DFT (PBEsol) gives Mn3Al3SiGe2 (space group Fmm2) a shear modulus (VRH average) of 128.8 GPa, a Young's modulus (Voigt–Reuss–Hill average) of 308.4 GPa, a Γ-point frequency of the computational cell's topmost phonon branch of 459.1 1/cm, a ΔH_mix relative to MnAlSi (I4mm) and MnAlGe (I4mm) of 6.929 meV per atom, a ν_H of 0.197 and a polycrystalline longitudinal sound velocity of 7.420 km s⁻¹.
DFT (PBEsol) gives a neutral H-site vacancy (site 2 of 2) in Cs2PtH4 (space group P4_2/mnm, No. 136) (28-atom supercell) a calculated largest spacing between adjacent energy levels near the Fermi level of 1.489 eV and a calculated energy separation between the highest filled and lowest empty states of 0.537 eV.
hybrid DFT (HSE06) predicts that Ta2MoSi2 (space group P4/mbm, No. 127) has a calculated band gap E_g of 0.00 eV.
r2SCAN+D4 predicts that neutral Hg on the Li site in Li2HgBr4 (space group I-42m, No. 121) (35-atom cell, μ_i = μ_i(pure element)) has a ΔE_f of 3.68 eV.
DFT (r2SCAN) gives YBiO2Se (space group Cmcm, No. 63) a direction-averaged hole mass m_h (harmonic mean) of 0.632 mₑ and a ΔH_mix relative to Bi2O2Se (I4/mmm) and Y2O2Se (I4/mmm) of 9.706 meV per atom.
PBEsol+DMFT predicts that Rh substituting for Mn in Heusler MnCo2Si (space group Fm-3m) (1 in 8) has a largest lasting magnetic moment of any d shell in the paramagnetic regime of 3.328 μ_B and a largest equal-time local magnetic moment of any d shell of 3.524 μ_B.
DFT (PBEsol) gives Sc8Te3S (space group I4mm) a volume of 23.6 Å³ per atom.
hybrid DFT (HSE06) predicts that substitutional Tl on the In site (site 1 of 2) in MgRh4In3 (space group I4/mmm, No. 139) (16.7% Tl substitution) has an electronic density of states near the Fermi level (within about 0.4 eV) of 0.163 states/eV per atom.
r2SCAN+rVV10 gives MnTi3C2As2 (space group P3m1) an electronic density of states near the Fermi level (within about 0.4 eV) of 0.422 states/eV per atom, an electron spin polarization in an energy window around E_F of -11.54 % and a maximum local spin moment of 2.430 μ_B.
DFT (r2SCAN) gives the (11-20) surface of Zr2TiNbN4 (space group P-6m2) (4.6 Å film) an average nearest-neighbor distance ⟨d_NN⟩ of 2.027 Å, a vertical distance between the film's topmost and bottommost nuclei of 3.015 Å and a separation of the closest pair of atoms of 1.913 Å.
DFT (r2SCAN) predicts that SnGePb6 (space group P-42m, No. 111) has a volume of 38.6 Å³ per atom.
r2SCAN+D4 gives the (001) surface of Sr2NF (space group Fd-3m) (5.3 Å film) a CBM depth below vacuum of 1.47 eV.
DFT (r2SCAN) gives Hf substituting for Ti in TiCoPtAl (space group I-4m2) (1 in 8) (remark: doubtful: the average over energy may be far from the value at the Fermi level itself, and can even change the other way) an electronic density of states near the Fermi level (within about 0.4 eV) of 0.510 states/eV per atom.
DFT (LDA) predicts that Na3LaAs2 (space group C2/m) has a calculated band gap E_g of 1.04 eV.
DFT (PBEsol) predicts that As substituting for S (site 2 of 2) in a sheet of ZrS2I2 (1 in 12) has an ionization potential (IP) of 5.37 eV.
hybrid DFT (HSE06) gives Y10CdAg (space group I4/mmm, No. 139) a formation energy of -0.07 eV atom⁻¹.
DFT (r2SCAN) predicts that substitutional Bi on the Ba site (site 2 of 2) in nine-layer rhombohedral BaRuO3 (1/6 substitution) has a ΔE_sub of 5.00 eV.
hybrid DFT (HSE06) gives the (11-20) surface of Ca2AsI (space group R-3m, No. 166) (slab thickness = 10.8 Å) a CBM depth below vacuum of 2.37 eV.
rev-vdW-DF2 gives Sr3Pb5O8 (space group Cm, No. 8) a volume of 17.9 Å³ per atom.
DFT (PBEsol) gives PdZn3 (space group C2/m) an electronic density of states near the Fermi level (within about 0.4 eV) of 0.285 states/eV per atom.
r2SCAN+D3(BJ) predicts that SrAs2O6 (space group P6_3/mcm, No. 193) has a calculated band gap E_g of 4.46 eV.
PET-OMAD-S (machine-learned potential) gives a neutral Mo-site vacancy (site 1 of 2) in Mo4AlGeC2 (space group P-6m2, No. 187) (32-atom cell, μ_i = μ_i(pure element)) a ΔE_f of 0.96 eV.
HISS gives a neutral Te-on-S antisite (site 2 of 2) in Hf3S2SeTe3 (space group Cm) (27-atom cell) an electronic density of states near the Fermi level (within about 0.4 eV) of 0.051 states/eV per atom.
r2SCAN+rVV10 gives Ni3Cu (space group Pmm2, No. 25) an electronic density of states near the Fermi level (within about 0.4 eV) of 1.095 states/eV per atom, an electron spin polarization in an energy window around E_F of -69.96 % and a maximum local spin moment of 0.726 μ_B.
HISS gives substitutional Bi on the Si site in Mg2SiO4 (space group P-3m1, No. 164) (1/6 substitution) a calculated largest spacing between adjacent energy levels near the Fermi level of 2.995 eV, a calculated energy separation between the highest filled and lowest empty states of 2.118 eV, a total magnetic moment per cell of 1 μ_B and a maximum local spin moment of 0.304 μ_B. Measurements on undoped Mg2SiO4 (forsterite, Pnma) find a band gap of 8.8 eV.
DFT (PBEsol) predicts that substitutional Pd on the Cu site (site 1 of 2) in AgCu6In (space group P-6m2, No. 187) (1/18 substitution) (remark: doubtful) has a ΔE_sub of -0.54 eV.
hybrid DFT (HSE06) predicts that the (001) surface of Rh4InSe8 (space group F-43m, No. 216) (slab thickness = 10.5 Å) has a calculated band gap E_g of 0.00 eV.
r2SCAN+D3(BJ) gives a neutral Cu interstitial in Ga2PbBr6 (space group R3) (36-atom cell) a largest host-atom relaxation distance of 0.533 Å.
DFT (PBEsol) predicts that substitutional O on the N site (next to 3 Mo and 3 Zr) in ZrMoN2 (space group Pnma, No. 62) (1/16 substitution) has an electronic density of states near the Fermi level (within about 0.4 eV) of 0.297 states/eV per atom.
DFT (PBEsol) predicts that In2GaP2As (space group Cm, No. 8) has a polycrystalline longitudinal sound velocity of 4.804 km s⁻¹, a S-wave velocity of the polycrystalline material of 2.664 km s⁻¹ and a Debye temperature from elastic wave velocities of 304.8 K.
DFT (PBEsol) gives Cl substituting for O (site 2 of 3) in Sr2HfPbO6 (space group P21/c) (1 in 24) a calculated largest spacing between adjacent energy levels near the Fermi level of 1.521 eV and a calculated energy separation between the highest filled and lowest empty states of 0.000 eV.
DFT (r2SCAN) gives a neutral Si vacancy (site 3 of 7) in Sn3Ge2Si7 (space group Cm) (36-atom cell, from the pure elements) a ΔE_f of 0.34 eV.